Simulation summary

Formula & System & Theory & Upward displacement of the SiCl after 9.46 fs [angstrom] & Upward displacement of the SiCl after 19.58 fs [angstrom] & Upward displacement of the SiCl after 32.64 fs [angstrom] & Upward displacement of the SiCl after 47.73 fs [angstrom] & Upward displacement of the SiCl after 65.33 fs [angstrom] & Upward displacement of the SiCl after 85.13 fs [angstrom] \\
\hline
initially bare Si(100), with buckled dimers (p(2×2)), then modified (added HCl: 3.4 per nm²) & recoil ejection of SiCl from the surface, kick along the outward normal to the group SiCl as a whole, which has 3 Si-Si bonds to the surface and whose Si lies 1.95 Å below the highest atom, 1.18 nm² cell at 0 K, one trajectory after a recoil of 10.13 eV & r2SCAN molecular dynamics & 0.52 & 1.02 & 1.55 & 2.05 & 2.55 & 3.01 \\